Computed values

OH-terminated α-cristobalite SiO2(101) with 4.9 single Si-OH groups per nm², band of the Si-O stretch of OH bonded to Hf and Si (mixed with the torsion of OH bonded to Si; 2 modes per cell) at the reacting site before the step Hf-O-H* + InMe3 → Hf-O-InMe2* + CH4 (earlier: HfCl4 binds at O-H and loses Cl as HCl, then H2O replaces the grafted group's Cl with OH, releasing HCl (three times)), computational cell 1.6 nm² in area | rev-vdW-DF2 | ⟨d⟩ of the stretching bonds 1.682 angstrom